Simulation summary

r2SCAN ΔSCF on r2SCAN+rVV10 geometries gives a surface Ru atom (bonded to O and 9 Ru, and to B of the adsorbate; 1.1 Å below the adsorbate-free surface's top heavy atom) beside intact adsorbed BH3 on (2×2)-O/Ru(0001) (0.25 ML, hcp hollow) (adsorbate coverage of 0.99 per nm²) (remark: its lab check passed, but had no case like this; at best metastable, as a reacted form is lower) a core-level Ru 3d5/2 binding energy (from the Fermi level, calibrated to one measured line) of 279.94 eV, a core-level Ru 3d5/2 binding-energy shift (relative to the substrate's own line) of -0.05 eV, an initial-state part of the Ru 3d5/2 shift (relative to the substrate's own line) of -0.03 eV and a final-state (screening) part of the Ru 3d5/2 shift (relative to the substrate's own line) of -0.02 eV.
RPBE ΔSCF on r2SCAN+rVV10 geometries predicts that a surface Ru atom (bonded to 6 Al and 4 Ru, and to Zn of the adsorbate; level with the adsorbate-free surface's top heavy atom; one of 2 alike) beside reacted ZnEt2 (split into C2H5Zn (on Ru) and C2H5 (on Ru)) on clean (110) surface of RuAl (adsorbate coverage of 1.00 per nm²) (remark: its lab check passed, but had no case like this; its calibration, in a metal, may not carry over; other products may be lower) has a core-level Ru 3d5/2 binding energy (from the Fermi level, calibrated to one measured line) of 278.56 eV.